First-principles data

DFT (r2SCAN) gives triclinic Sn7PbO12 (space group P1) (remark: doubtful) an average high-frequency dielectric constant of 7.275 and a mean long-wavelength refractive index of 2.697.
DFT (PBEsol) predicts that Sr2AlBiO6 (space group I4/m) (remark: doubtful) has an average high-frequency dielectric constant of 5.096 and a mean long-wavelength refractive index of 2.257.
SG4 predicts that CsRb2AuF4 (space group Imm2) (remark: doubtful) has an average high-frequency dielectric constant of 2.732 and a mean long-wavelength refractive index of 1.653.
r2SCAN+D3(BJ) predicts that BaCa4O5 (space group C2/m) has an average high-frequency dielectric constant of 3.650 and a mean long-wavelength refractive index of 1.911.
DFT (r2SCAN) gives monoclinic K3RbGe2As4 (space group Cm) (-1% axial strain in the [100] direction) (remark: doubtful) an average high-frequency dielectric constant of 6.046 and a mean long-wavelength refractive index of 2.459.
SG4 predicts that orthorhombic CaSn2Se3 (space group Immm) (applied [001]–[010] shear of +0.75%) (remark: doubtful) has an average high-frequency dielectric constant of 18.39 and a mean long-wavelength refractive index of 4.288.
EV93 gives cubic YPdP (space group F-43m) (remark: doubtful) an average high-frequency dielectric constant of 14.66 and a mean long-wavelength refractive index of 3.829.
DFT (PBEsol) gives KIn3F4 (space group Pm) an average high-frequency dielectric constant of 5.893 and a mean long-wavelength refractive index of 2.428.
DFT (PBEsol) predicts that CuBiW2O8 (space group P1) (-1% biaxial strain in the (001) plane) (remark: doubtful) has an average high-frequency dielectric constant of 6.727 and a mean long-wavelength refractive index of 2.594.
DFT (PBEsol) predicts that orthorhombic BaSrCa2O4 (space group Cmmm) has an average high-frequency dielectric constant of 4.025 and a mean long-wavelength refractive index of 2.006.
DFT (r2SCAN) gives rhombohedral SbAsP6 (space group R3) (remark: doubtful) an average high-frequency dielectric constant of 16.40 and a mean long-wavelength refractive index of 4.050.
AM05 predicts that CaMg3C8 (space group Immm) has an average high-frequency dielectric constant of 4.010 and a mean long-wavelength refractive index of 2.002.